Task: estimate the r2SCAN+D3(BJ) result for Al3Ga2O8 [C2/m, monoclinic].
Answer: mean density of states in a window of roughly ±0.4 eV centred on EF 0.378 states/eV per atom

Q: What does HISS give for Rh6CaGe3Sb [P-6m2, hexagonal]?
A: The mean density of states in a window of roughly ±0.4 eV centred on EF is 0.245 states/eV per atom.

Q: What does vdW-DF2 give for Sn4Ir [C2/m, monoclinic]?
A: The mean density of states in a window of roughly ±0.4 eV centred on EF is 0.392 states/eV per atom.

Task: estimate the DFT-PBEsol result for the point defect Ir_Rh in RhV7 [Im-3m, cubic] (1 out of 4).
Answer: mean density of states in a window of roughly ±0.4 eV centred on EF 1.202 states/eV per atom

Q: What does rev-vdW-DF2 give for BiGaSr [Pnma, orthorhombic]?
A: The mean density of states in a window of roughly ±0.4 eV centred on EF is 0.205 states/eV per atom.

Task: estimate the DFT-HSE06 result for the point defect C_N in BiSnSc4N2 [P-6m2, hexagonal] (1 out of 8).
Answer: mean density of states in a window of roughly ±0.4 eV centred on EF 0.364 states/eV per atom

Task: estimate the DFT-r2SCAN result for the point defect Ga_Si in RhRuMgSi [F-43m, cubic] (1 out of 8).
Answer: mean density of states in a window of roughly ±0.4 eV centred on EF 0.388 states/eV per atom

Q: What does OFR2 give for La5PdCu2 [Fmmm]?
A: The mean density of states in a window of roughly ±0.4 eV centred on EF is 1.231 states/eV per atom.